Calculated properties

## gaseous Si(OEt), name: ethoxosilicon
binary-encounter-Bethe (BEB) theory on G0W0 levels//ωB97X-D3(BJ) results
remark: this method missed its lab check
peak electron-impact TICS: 11.2 Å²